First-principles data

compound  symmetry  case  theory  result
AlCu  Pmmn, No. 59  +1.2% (010) biaxial strain  PET-MAD-S 1.6 (machine-learned potential)  softest optical mode frequency at q = 0 (negative if unstable) 124.1 cm^-1
CoCu2Ni2Rh  Pmm2, No. 25  -  PET-OMat-S (machine-learned potential)  cell volume per atom 11.8 Å^3/atom